intermetallic MoRu6 (100) (C2/m), 8.4 Å film by HSE06 hybrid DFT -> calculated band gap 0.0 eV
RbMgSb (rubidium magnesium antimonide) (P4/nmm), (100) slab, 17.0 Å film by TM -> electron affinity 2.4 eV